Simulation summary

Within PBEsol, HfO₆Pb₂Ti (P4/mmm, #123) (at 20 GPa) is found to have a unit-cell parameter a of 3.915 angstrom, a lattice parameter c of 7.755 angstrom, a theoretical density of 10.29 g/cm^3, an average nearest-neighbour interatomic distance of 2.078 angstrom, a shortest center-to-vertex distance in the O coordination polyhedron of 1.862 angstrom and a distance from oxygen to the furthest atom in its first coordination sphere of 2.016 angstrom.
Within PBE+U, Tl5VO4 (Pmn21) is found to have a unit-cell parameter a of 10.25 angstrom, a b-axis length of 8.331 angstrom and a lattice parameter c of 6.045 angstrom.